[r²SCAN] Ca₄MgSi₂N₆ [Fddd, No. 70]: static dielectric constant = 24.9
[r²SCAN] tungstic oxide [P2₁2₁2₁, No. 19]: static dielectric constant = 41.0 [measured: WO3 (P21/c): static permittivity 300]